{"formula": "Ga2In5PAs6", "sg": "R3m, no. 160", "case": "(0001) in-plane biaxial strain of +0.75%", "xc": "PBE", "calculated band gap [eV]": 0.0}